First-principles data

At the ωB97X-D3(BJ) level, the transition state of the gas-phase reaction Hf(CH3O)(MeCp)2(CH3) + Si(NH2)4 → Hf(CH3O)(MeCp)(CH3)(NH2) + Si(NH2)3(cyclo[C(CH3)CHCHCHCH]) (singlet path; second reactant: a molecular model of an amino group; surface modeled: silicon nitride) (remark: another of the model's groups binds in the highest saddle, which may lie too low) shows a Si-C distance (forming bond) of 2.20 Å and a Mayer bond order of the incipient Si···C bond of 0.62. At the r²SCAN level, InAs in #216 (uniaxial tension along [100] superimposed on a constant hydrostatic tensile stress of 2 GPa, other stress components relaxed, stress and strain relative to the hydrostatic state) shows a deformation enthalpy at 15% elongation of 110.1 meV per atom, a deformation enthalpy at 17.5% elongation of 149.3 meV per atom, a deformation enthalpy at 20% elongation of 193.6 meV per atom, a deformation enthalpy at 22.5% elongation of 242.1 meV per atom, a deformation enthalpy at 25% elongation of 294.2 meV per atom and a deformation enthalpy at 27.5% elongation of 348.8 meV per atom. At the LC-ωPBE-D3(BJ)/SMD//B3LYP-D4 level, the conversion of [SiF3(SiH2BH3)]⁻ and HF to [SiH3(BH3)]⁻ and SiF4 in water (1 M undissociated species in pure water, implicit solvent only) (remark: checked against only a few measurements; the continuum hydrates HF too weakly; continuum solvation is poor at so high a charge) shows a free energy of reaction ΔG_r (T = 25 °C) of -93.1 kJ/mol. At the ωB97M-V/SMD//B3LYP-D4 level, H3O⁺-assisted cleavage of the Si–O bond by H3PO4 in water for the Si(OSiH3)(OH)F-OSiH3 cluster model of SiO2 (3 additional explicit water molecules, 1 M preassociated etchant, associative pathway) (remark: this method missed its lab check) shows an E_elec(RC) rel. to isolated reactants of -47.9 kJ/mol, an electronic energy of the Si–O bond-forming first transition state with respect to the separated reactants of -36.6 kJ/mol, a first-intermediate (adduct) electronic energy relative to the free reactants of -40.8 kJ/mol, an E_el(TS2, H transfer) − E_el(separated reactants) of -16.9 kJ/mol, a ΔE_elec of INT2 (adduct) vs. separated reactants of -17.4 kJ/mol and a ΔE_el of the Si–O bond-breaking transition state TS3 vs. separated reactants of -15.0 kJ/mol.